Simulation summary

* Mn$_2$FePt$_9$ in P$\bar{3}$m1: DFT-HSE06 volume 15 Å³ per atom
* UPt$_2$Ge$_2$ in I4/mmm: r2SCAN-L (remark: doubtful: it includes the strain energy of another functional's geometry) formation energy -0.6 eV per atom